CoFe (space group P21/m) by WC => near-Fermi-level density of states (DOS, window half-width ≈ 0.2 eV) 0.904 states/eV per atom, average Fermi velocity 3.298 10⁵ m/s, spin polarisation near the Fermi level -62.20 %, largest on-site spin moment 2.558 Bohr magnetons [experiment: Fe0.5Co0.5 (B2, Pm-3m): ordered moment = 3 μB (for Fe, ordered alloy, approximate value, polarised neutron diffraction)]
ordered Ge0.1Si0.9 (space group Cm), neutral missing Si atom (site 9 of 9), supercell of 30 atoms by PBE => net spin magnetic moment per cell 0.001 Bohr magnetons, largest on-site spin moment 0.000 Bohr magnetons
Cu, film, in (0001) orientation,, about 14 Å thick, with cobalt in place of the outermost copper by PBE => theoretical band gap 0.00 eV
diamond cubic Si (space group Fd-3m), (111) surface, 6.3 Å film, hydrogen-capped by r²SCAN => ionisation energy 5.06 eV